Calculated properties

Compound & Symmetry & Case & Method & Calculated VBM–CBM gap [eV] & experiment \\
\hline
sodium azide & No. 166 & - & GGA-PBEsol & 4.0 & - \\
GeSiC2 & P-4m2 & -0.5% uniaxial strain along [001] & HSE06@PBE & 2.4 & - \\
zinc germanium nitride & No. 166 & +0.5% biaxial strain in the (0001) plane & DFT-LDA & 0.6 & unstrained ZnGeN2 (Pna21): band gap 3.4 eV (photoluminescence) \\
zinc-blende GaAs & F-43m & +1.5% biaxial strain in the (001) plane & GW (G0W0 from PBE) & 0.7 & unstrained GaAs (sphalerite, F-43m): band gap 1.42 eV (298 K) \\